- amorphous Si3N4, surface groups: 4.3 NH2/nm² + 4.3 NH/nm², reaction NH2* + PhSH → SPh* + NH3 (PhSH = benzenethiol), 1.16 nm² cell: optB88-vdW//r2SCAN+rVV10 (remark: not checked against measurements; its edge-sharing tetrahedra may be unusually reactive; one patch of a glass that a learned potential made; the slab has a lower form) E(adsorbed products) − E(separated reactants) -0.46 eV, ΔE, separated reactants → separated products -0.26 eV, gaseous product desorption energy 0.20 eV
- loss of H from cyclo[C(C(C)(CH3))CHCC(CH2)CHCH]* to the surface, giving cyclo[C(C(C)(CH3))CCC(CH2)CHCH]* + H*, on Ru(0001): r2SCAN+rVV10//rev-vdW-DF2 (remark: not checked against measurements) surface reaction energy ΔE, each adsorbate in its own cell 0.34 eV
- α-cristobalite SiO2(101) with 4.9 Q3 silanols (single Si-OH) per nm², reaction O-Sn(NMe2)3* + OH → O-Sn(NMe2)2(OH)* + NMe2 (ligand's substitution by a radical; following O-H* + Sn(NMe2)4 → O-Sn(NMe2)3* + HNMe2; the grafted Sn is bonded to one O of the surface), 1.63 nm² cell: ωB97M-V//r2SCAN+rVV10 with a CCSD(T) cluster correction (remark: not checked against measurements) energy of reaction between isolated reactants and isolated products -1.15 eV, reaction energy ΔE, separated reactants → adsorbed products (before desorption) -1.80 eV, ΔE_des of the gaseous product 0.65 eV
- rearrangement of Ti(NH2)Cl* into Ti(HCl)(NH)* on the N/Ti termination of TiN(100): r2SCAN+rVV10//rev-vdW-DF2 (remark: this method puts whole depositions too far uphill) surface reaction energy ΔE, each adsorbate in its own cell 3.34 eV